Calculated properties

crystal, space group, system, functional, remark, result
BaSrPtSi, R3m, "(11-20) facet, 8.5 Å thick film", r²SCAN+SOC, doubtful: it includes the strain energy of another functional's geometry, surface energy per unit area 0.6 J/m²
ordered Hg0.5Zn0.5S0.5Te0.5, P3m1, "neutral missing Zn atom (VZn) (site 1 of 3), 36-atom cell, chemical potentials of the pure elements", PBEsol, -, formation energy 2.2 eV